First-principles data

| crystal | symmetry | system | method | remark | result |
|---|---|---|---|---|---|
| iridium monosilicide (IrSi) | Pnma | unsupported 1.94-nm-thick nanosheet with (100) faces, made, 21-atomic-layer slab, both surfaces Si-terminated, unrelaxed spacing of 1.00 Å to the subsurface Ir layer, T = 300 K, transport along [001] | RPBE on rescaled r2SCAN geometries | not checked against measurements | ballistic conductance per width 9.35 G₀/nm; ballistic conductance per cross-sectional area 0.370 ×10¹⁵ S/m²; ratio to the bulk's ballistic conductance per area 1.14; ratio to the bulk's conductivity (at the same constant relaxation time) 1.11 |
| interstitial O in the SiO2/Si(110) interface region | - | 3.2 Å into the amorphous SiO2 from interface 1, bonded to 2 Si at charge 0, bonded to 1 H + 1 Si at charge -2 | HSE06 hybrid DFT | one site in one model; one charge is only metastable; its rebonding leaves an atom further out short of a bond; the defect moves or rebonds away from this site; not converged with the cell's size; this method missed its lab check; includes rebonding | mass-weighted displacement ΔQ between the charge states (-1/-2) 3.7 amu^½ Å |
| amorphous InGaZnO4 generated with a cooling rate of 3 K/ps | - | Ga atom (bonded to 4 O at 1.81 to 1.88 Å) (the 3rd highest in coupling of 3 such), defect-free, melt-quenched sample 6 | LAK on r2SCAN geometries | such values missed their lab check; a learned potential made the glass | quadrupole coupling C_Q of ⁷¹Ga -15.3 MHz |
| gaseous BCl2(NMe2) | - | name: dichloro(dimethylamino)borane | binary-encounter-Bethe (BEB) theory on G0W0 levels//ωB97X-D3(BJ) | not checked against measurements | electron energy at the peak of the ionization cross section 72 eV |
| In-Ga-Zn oxide (amorphous, 3:1:1 metal atomic ratio) | - | Zn atom (bonded to 5 O; to 4 O without the defect; 3.52 Å from the defect) at an O vacancy (charge +2; the missing O was bonded to 3 In; nearest metals In at 2.4 Å, In at 2.5 Å, In at 3.0 Å, Zn at 3.1 Å and In at 3.2 Å) | HSE06 on r2SCAN geometries | such values missed their lab check; a learned potential made the glass | quadrupole coupling C_Q of ⁶⁷Zn 16.1 MHz |
| In-Zn-O in the amorphous phase (In:Zn at. ratio 5:1) | - | nearest metal to an H on metal at an O vacancy holding one H (charge +1) | HSE06 on r2SCAN geometries | such values missed their lab check, which had only other elements; a learned potential made the glass; some sites include a lasting rearrangement of the glass | size of the quadrupole coupling C_Q of ¹¹⁵In (mean over 14 sites where that is In) 218 MHz; size of the quadrupole coupling C_Q of ¹¹⁵In (lowest of 14 sites where that is In) 142 MHz; size of the quadrupole coupling C_Q of ¹¹⁵In (highest of 14 sites where that is In) 384 MHz; scatter (1σ) of the size of the quadrupole coupling C_Q of ¹¹⁵In (over 14 sites where that is In) 80 MHz; size of the quadrupole coupling C_Q of ¹¹⁵In (mean over the 7 sites where it's bonded to 4 O and 1 H) 234 MHz; size of the quadrupole coupling C_Q of ¹¹⁵In (mean over the 6 sites where it's bonded to 5 O and 1 H) 170 MHz |
| HfI4 adsorbed on clean cubic TaN(100) (distorted) | - | undissociated, 0.65 molecules/nm² | r2SCAN+rVV10 | distant slab atoms move, so it may depend on the cell's size; the thin slab distorts; the surface is metastable, as it has a lower form | shortest bond from adsorbate I to surface Ta 2.88 Å; shortest bond from adsorbate Hf to surface N 2.08 Å; largest change in Hf-I bond length on adsorption 0.222 Å |
| manganese adatom on silver (100) | - | - | r2SCAN+rVV10 | - | energy change on exchange with a surface atom -0.222 eV |
| a-HfO2-coated a-In2O3 | - | O atom (bonded to 2 Hf at 2.06 to 2.13 Å and 1 La at 2.24 Å; bonded to the added La; 2.8 Å into the amorphous HfO2 from the interface) at an O vacancy with 2 La in place of 2 Hf beside it (charge 0; 1.6 Å into the amorphous HfO2 from the interface) in a stack | PBEsol ΔSCF on HSE06 geometries | atoms' shifts narrowly missed their lab check; one small model of the interface; includes a wider rearrangement of the stack; includes this model's interface dipole | core-level O 1s binding-energy shift (relative to the mean line inside the amorphous In2O3 without the defect) -0.45 eV; initial-state part of the O 1s shift (relative to the mean line inside the amorphous In2O3 without the defect) -0.72 eV; final-state (screening) part of the O 1s shift (relative to the mean line inside the amorphous In2O3 without the defect) 0.27 eV |
| pristine tetragonal SrTiO3(001) with SrO termination | - | etch step CCl4(g) → CCl3 (on 1 Sr) + Cl (on 2 Sr), where the CCl3 is held only through its Cl, with no bond from its C to the surface (CCl4 breaking its C-Cl bond), 1.21 nm² surface cell | rev-vdW-DF2//r2SCAN+rVV10 | not checked against measurements; a structure isn't fully relaxed; the path was followed in a higher electronic state | activation barrier (from the adsorbed state) 1.07 eV; transition-state energy (relative to the separated reactants) 0.42 eV; reverse barrier -0.08 eV; overall barrier (largest rise from any state to a later one) 1.15 eV |
| rutile titania | P4_2/mnm | F–F defect pair (FO–FO), charge 0, spin 1, about C2 symmetry, nucleus: O with 3 Ti at 1.87 to 2.02 Å, 2.02 Å from the atom with the most spin, mean of 2 alike | HSE06 hybrid DFT | the sign means little, as η is near 1 | quadrupole coupling eQVzz/h of ¹⁷O 1.29 MHz; field-gradient asymmetry η 0.93 |
| H2O* + Cl* → HCl* + OH* over Al/Cu-terminated η2-CuAl(001), axes labelled so that b < c < a | - | - | harmonic transition-state theory on rev-vdW-DF2 | this method missed its lab check on barriers | log10 of the backward rate constant in s⁻¹ (300 °C, per site at unit coverages) 11.9 |